{"formula": "AlSiCN", "sg": "P3m1", "xc": "a learned potential, quasi-harmonic to first order, on a structure that the potential relaxed and DFT didn't", "direction-averaged linear CTE at 300 K (MLIP) [ppm/°C]": 2.7, "average coefficient of linear thermal expansion between 300 and 1000 K from a machine-learned interatomic potential [ppm/°C]": 4.5, "average Grüneisen parameter at 300 K from a machine-learning potential": 0.75, "thermal pressure coefficient at 300 K from a machine-learning potential [MPa/K]": 1.69, "lattice thermal expansion coefficient (1/a)(da/dT) at 300 K with an ML potential [ppm/°C]": 2.7, "linear thermal expansion coefficient along the b axis at 300 K from a machine-learned potential [ppm/°C]": 2.7}